r²SCAN molecular dynamics predicts that a lattice O atom given an initial recoil energy in Al2O3 (corundum phase, 190 atoms, 0 K, one run, recoil atom 4-fold coordinated by Al, initial kinetic energy 35.7 eV, directed ≈3° from antiparallel to the vector to one coordinating atom, 45° from the vector to another and 60° from the c direction, along a line passing 1.0 Å from the O atom 4.5 Å in front) has an excess potential energy over the defect-free crystal at t = 2.71 fs of 3.14 eV, an excess potential energy over the defect-free crystal at t = 3.81 fs of 5.93 eV, an excess potential energy over the defect-free crystal at t = 5.52 fs of 10.90 eV, an excess potential energy over the defect-free crystal at t = 8.69 fs of 16.01 eV, an excess potential energy over the defect-free crystal at t = 12.51 fs of 15.55 eV and an excess potential energy over the defect-free crystal at t = 18.45 fs of 17.64 eV.
r²SCAN molecular dynamics gives a lattice O atom given an initial recoil energy in HfO2 (monoclinic baddeleyite structure, axes a < b < c, β = 99°, bonded to 3 Hf, 192-atom cell at 0 K, kicked about 3° off the line of one of its bonds, away from that neighbour, 33° from pointing at a bonded neighbour, 112° from the c axis, on a line that passes 1.0 Å from the O atom 2.3 Å ahead, one trajectory after a recoil of 29.7 eV) an excess potential energy over the defect-free crystal at t = 28.08 fs of 12.77 eV, an excess potential energy over the defect-free crystal at t = 41.54 fs of 18.33 eV, an excess potential energy over the defect-free crystal at t = 63.54 fs of 19.88 eV, an excess potential energy over the defect-free crystal at t = 93.88 fs of 18.93 eV, an excess potential energy over the defect-free crystal at t = 139.16 fs of 17.87 eV and an excess potential energy over the defect-free crystal at t = 207.87 fs of 16.44 eV.
DFT (r2SCAN) predicts that a lattice C atom given an initial recoil energy in SiC [No. 216] (184-atom simulation box at 0 K, individual trajectory at recoil energy 20.6 eV, 4 bonded Si neighbours, impulse along [0.17 -1 0.01] at 48° to the direction towards one of them, C atom 4.3 Å forward along the recoil axis and 0.7 Å off it) (remark: not checked against measurements) has a max. PE over trajectory frames (perfect lattice taken as zero) of 18.30 eV.